DFT results

Ga4AlN2As3 [R3m, #160], +2% strain along the [1-100] axis, no transverse cell relaxation by DFT (PBEsol) => DOS within ~0.2 eV of EF 0.070 states/eV per atom, E_strain 2.821 meV atom⁻¹, tension-positive uniaxial stress 2.440 GPa
HfMn2As2 [I4/mmm], +0.5% biaxial strain in the (110) plane by r2SCAN meta-GGA => DOS within ~0.2 eV of EF 0.759 states/eV per atom, E_strain 0.621 meV atom⁻¹, mean in-plane normal stress in the tension-positive convention 1.152 GPa
MoPt5 [P4/mmm, #123] by optB86b-vdW => DOS within ~0.2 eV of EF 1.202 states/eV per atom
ScHf2As [Cmcm, #63] by DFT-LDA => DOS within ~0.2 eV of EF 0.934 states/eV per atom